DFT results

The reaction [C2H5O]* + MoO2Cl2 → Cl* + [C2H5O]MoO2Cl at a full inhibitor layer of ethanol (bound by EtOH → C2H5O* + ½ H2; 5.4 per nm²) on bare Co(0001) (1.47 nm² cell) was studied in r2SCAN+rVV10, where its q_Bader of the reacting Co atom at the transition state equals 0.03 e, its q_Bader of the reacting O atom at the transition state equals -1.14 e, its q_Bader of the reacting Mo atom at the transition state equals 1.91 e and its q_Bader of the reacting Cl atom at the transition state equals -0.59 e.

The reaction CoCp2 → Co(C5H5)* + C5H5* (CoCp2 = bis(cyclopentadienyl)cobalt) on pristine Cu(111) (0.88 nm² cell) was studied in r2SCAN+rVV10 (remark: an unconfirmed saddle), where its q_Bader of the reacting Co atom at the transition state equals 0.74 e.

The ligand transfer O* + SF4 → O-SF3* + F*, which hands F to a top Co atom (originally bonded to 5 O) on bare (100) facet of CoO (1.42 nm² cell) was studied in r2SCAN+rVV10, where its q_Bader(Co, reacting atom) at the TS equals 1.38 e, its q_Bader(O, reacting atom) at the TS equals -1.24 e, its q_Bader(S, reacting atom) at the TS equals 2.21 e and its q_Bader(F, reacting atom) at the TS equals -0.69 e.